lithium zinc phosphate (LiZnPO4) [I-4, No. 82], (100) face, 9.5 Å thin film by HSE06 hybrid DFT -> surface energy γ 0.65 J m-2
IrRh2Pt [P4/mmm], (110) surface, 3.8 Å film by DFT-LDA -> density of states N(E) averaged over approximately E_F ± 0.2 eV 2.015 states/eV per atom
chromium pentafluoride (CrF5) [Pbcm, No. 57], vanadium substituting for Cr, 1 out of 4 by r2SCAN+rVV10 (remark: doubtful) -> lattice constant a 7.540 Å, b 7.504 Å
Al2Cu9Sc [C2/m, No. 12], neutral Al on the Cu site (Al_Cu) (7-fold site), 36-atom cell, μ_i = μ_i(pure element) by DFT-LDA (remark: doubtful: it includes the strain energy of another functional's geometry) -> defect formation enthalpy ΔH_f -0.81 eV
C2Hf8N3 [C2/m, No. 12], (110) face, 11.0 Å thin film by HSE06 hybrid DFT (remark: doubtful: it includes the strain energy of another functional's geometry) -> surface energy γ 2.34 J m-2
In5AlAs3Sb3 [Amm2], (010) surface, 8.6 Å film by DFT (PBEsol) -> workfunction 4.37 eV
La5NO2S3Se [Cm, No. 8] by r2SCAN meta-GGA -> density 5.594 g/cc, mean NN distance 2.579 Å, lattice constant a 15.81 Å, b 4.106 Å, unit-cell parameter c 17.08 Å, conventional-cell β 101.2 degrees
BaMnO6SrZr [F-43m, No. 216] by TASK (remark: not the ground state; doubtful) -> direction-averaged hole mass m_h (harmonic mean) 1.254 mₑ
Bi3In4 [R-3, No. 148], neutral C interstitial (C_i), 28-atom supercell, In-rich conditions by HSE06 hybrid DFT (remark: doubtful: it includes the strain energy of another functional's geometry) -> defect formation enthalpy ΔH_f 3.06 eV
Sc2BiSbO8 [Immm] by HSE06 hybrid DFT -> bulk modulus K 183 GPa
K2PdF4 [P4/mmm], neutral F vacancy, 28-atom cell by r2SCAN meta-GGA -> mean radial shift ⟨Δr⟩ of the defect's first neighbours (negative if inward) -0.096 Å, displacement d_max of the most displaced host atom 0.146 Å
hexagonal germanium dioxide, Pt substituting for Ge (Pt_Ge), 1 out of 9 by HSE06 hybrid DFT -> unit-cell parameter c 5.887 Å, mean dopant-site bond length (CN = 4) 1.915 Å, volumetric strain based on volume per atom 0.934 %